Calculated properties

1. Fr2PtF6 [Fm-3m], on the lattice of Fr2NiF6: mBJ calculated smallest direct gap 4.233 eV
2. Ba3SrNi4O8 [Imm2], +1% uniaxial strain along [001], other dimensions held: DFT (PBEsol) calculated smallest direct gap 0.340 eV
3. Hf2NbVO8F2 [Cm], at 4 GPa: HSE06 hybrid DFT calculated smallest direct gap 4.709 eV
4. KAg2AuS2 [C2/c]: MS-B86bl calculated smallest direct gap 1.683 eV